Simulation summary

formula  system  theory  remark  result
CF3CHO on N-precovered Ir(111) (3.9 N/nm²)  1.03 nm² cell  RPBE//rev-vdW-DF2  the same calculation in rev-vdW-DF2 missed its lab check on clean surfaces  adsorption energy E_ads (negative = bound) 0.32 eV; ΔE_ads relative to the clean surface (positive = weaker adsorption) 0.35 eV
AsH3 on hydroxylated wurtzite-phase ZnO(0001) carrying 5.6 μ-OH groups per nm²  coverage 0.92 per nm², intact  r2SCAN+rVV10  not checked against measurements; the slab has an unscreened polarization field  adsorption energy (negative if bound) -0.42 eV